First-principles data

HISS run on rhombohedral Hf2S3 [#148] finished: calculated bandgap energy = 0.00 eV
DFT (PBEsol) run on BaSrBiAt [R3m] finished: calculated lowest direct bandgap = 0.828 eV
DFT-LDA run on orthorhombic InZr4Sc [#65], (010) surface, film 21.2 angstroms in thickness finished: density of states N(E) averaged over approximately EF ± 0.2 eV = 1.410 states/eV per atom
SCAN run on HP3-SiS2, copper on the silicon site (CuSi), 1 out of 8 (remark: doubtful: it includes the strain energy of another functional's geometry) finished: energy of substitution = 4.16 eV